{"formula": "2H-WTe₂", "case": "two-dimensional (2D) nanosheet, 2-layer-thick film", "xc": "rev-vdW-DF2", "directional harmonic mean hole mass ⟨1/mh*⟩⁻¹ [m_e]": 0.417}